DFT results

V5Si (#166), constrained to the Ti5Si lattice; SevenNet-0 (machine-learned potential) (remark: doubtful: a control may not isolate what it is meant to, or may not be quite as described; without LO-TO splitting); highest Γ-point phonon frequency 239 1/cm